DFT results

1. PaO2Br in Cmcm: r2SCAN+rVV10 E_form -3.27 eV atom⁻¹
2. ScC in Immm: r2SCAN E_form -0.53 eV atom⁻¹
3. Sc3NbH8 in I4/mmm: r2SCAN atomic volume 8.6 Å³ per atom
4. TlPaO4 in R-3m: r2SCAN (remark: without LO-TO splitting) highest Γ-point phonon frequency 538 1/cm
5. Na2Sr(CO3)2 in R-3: r2SCAN net magnetization 0.00 Bohr magnetons per atom
6. RhHg2 in P4/mmm: PBEsol logarithmic average phonon frequency ω_log 9.3 meV, twice the first moment of the Eliashberg function α²F(ω) 21 meV²
7. NdYSbTe3 in Pm: r2SCAN+rVV10, from the Fermi surface ⟨ω_p⟩ 4.41 eV
8. MgTeO4 in Cmmm, temperature: 300: r2SCAN κ_L along the highest-κ direction at 300 K (r2SCAN, BTE) 50.28 W/mK, lattice thermal conductivity along the least conductive direction at 300 K (r2SCAN) 11.12 W/mK, κ_ph anisotropy (most conductive over least conductive direction) at T = 300 K in r2SCAN 4.5, Tr(κ_L)/3 of the isotopically pure material at 300 K (BTE, r2SCAN functional) 30.89 W/mK, average phonon linewidth-to-frequency ratio at 300 K from the Boltzmann transport equation with r2SCAN 1.0 %, Λ_50 at 300 K (phonon BTE, r2SCAN) 62.0 nm
9. Cs3KTe2 in Cmcm: r2SCAN E_form -1.17 eV atom⁻¹
10. LiBe2BS4 in Pc: r2SCAN crystallographic density D_x 2.33 g/cm³, cohesion energy 4.42 eV atom⁻¹
11. NbO2I in Pnma: r2SCAN+D4 E_form -2.24 eV atom⁻¹
12. RaAgTeF in P4/nmm: r2SCAN electronic part of the relative permittivity at the r²SCAN level 5.69
13. CaHgCl4 in P-1: HSE06 calculated band gap 3.84 eV
14. In2Sn17 in C2: r2SCAN atomic volume 36.7 Å³ per atom
15. LiSi6As3 in Cc, temperature: 300, grain: 50: Boltzmann equation in PET-MAD, on a structure that the potential relaxed and DFT didn't direction-averaged κ_L for 50 nm grains at 300 K from the phonon BTE with an MLIP 4.27 W/mK
16. KLiPdSb2 in Cmcm: r2SCAN, of the electrons alone, at long wavelengths birefringence 0.767, index of refraction 4.696
17. BaGa12O19 in P63mc: HSE06 calculated band gap 4.11 eV
18. L21 YPd2Sn: r2SCAN width of the photon-energy range with indefinite permittivity 0.00 eV, C* value in CIELAB colour space 31, lightness L* 78, CIE a* -5, b* 31, lowest principal plasma energy 4.56 eV
19. BaH2SI2 in Pnma: r2SCAN E_form -1.14 eV atom⁻¹
20. SrZn2P2 in P-3m1: r2SCAN+rVV10 lowest optical phonon frequency ω_opt(Γ) 87 1/cm, frequency of the highest optical mode at the Γ point (LO–TO splitting included) 326 1/cm
21. ThRuTe in F-43m: r2SCAN optical dielectric constant 19.37, min. optical phonon freq. 102 1/cm, frequency of the highest optical mode at the Γ point (LO–TO splitting included) 169 1/cm, highest principal index of refraction 4.40, mean Born effective charge Z* of ruthenium -5.32 e
22. MnF3 in C2/c: r2SCAN+U modulus of rigidity (G) 23 GPa, E-modulus 54 GPa
23. Sr4SiAs4 in I-42m: HSE06 calculated smallest direct gap 1.43 eV
24. La2O2Se in I4/mmm, temperature: 300: Boltzmann equation in PET-MAD, on a structure that the potential relaxed and DFT didn't mean lattice thermal conductivity κ_L at 300 K (BTE, machine learning potential) 8.76 W/mK, maximum directional lattice thermal conductivity κ_lat at T = 300 K (BTE with MLIP force constants) 11.41 W/mK, lattice contribution to the thermal conductivity at 300 K, minimized over direction (Boltzmann equation, ML interatomic potential) 3.45 W/mK, max-to-min anisotropy ratio of the phonon thermal conductivity at 300 K from BTE calculations with a machine-learned force field 3.31, isotropic average of κ_l at 300 K in the absence of isotopic disorder (MLFF-based Boltzmann transport calculation) 8.87 W/mK, mean frequency-normalised phonon linewidth at 300 K from MLIP-based Boltzmann transport 1.5 %